DFT results

PET-MAD-S 1.6 (machine-learned potential) gives In8Pb2AsP3 (No. 6) a bulk elastic modulus of 48 GPa.
MACE-MPA-0 (machine-learned potential) gives TaNbRu2Co4 (Pmm2) a bulk elastic modulus of 246 GPa.
DFT-r2SCAN predicts that Hf4Pt3Co (No. 6) has a bulk elastic modulus of 183 GPa.
MACE-MPA-0+D3(BJ) (machine-learned potential) predicts that ZnSc2GeN4 (No. 121) has a bulk elastic modulus of 119 GPa.
PET-MAD-S 1.6 (machine-learned potential) predicts that Mg2LaAu2Ga2 (No. 166) has a bulk elastic modulus of 81 GPa.
SevenNet-l3i5 (machine-learned potential) predicts that Pd7Al3 (No. 12) has a bulk elastic modulus of 155 GPa.
PET-MAD-S 1.6 (machine-learned potential) gives ZrPd2Ga (P63/mmc) a bulk elastic modulus of 150 GPa.
DFT-r2SCAN predicts that Rh3Ni3Ag2Al8 (No. 123) has a bulk elastic modulus of 166 GPa.
SevenNet-l3i5 (machine-learned potential) gives LaIn2 (No. 65) a bulk elastic modulus of 40 GPa.
DFT-PBEsol predicts that Ti6GeSb (No. 200) has a bulk elastic modulus of 131 GPa.
DFT-r2SCAN predicts that Ba2BiNbO6 (No. 12) has a bulk elastic modulus of 134 GPa.
DFT-PBEsol gives RbKGe2H6 (No. 6) a bulk elastic modulus of 13 GPa.
PET-OMat-S (machine-learned potential) predicts that MgCoGa (No. 129) has a bulk elastic modulus of 74 GPa.
DFT-r2SCAN gives YGa3Al2N6 (No. 21) a bulk elastic modulus of 179 GPa.
PET-MAD-S 1.6 (machine-learned potential) gives Tl5HF4 (No. 12) a bulk elastic modulus of 32 GPa.
DFT-HSE06 gives KLuO2 (No. 194) (at p = 10 GPa) a bulk elastic modulus of 132 GPa.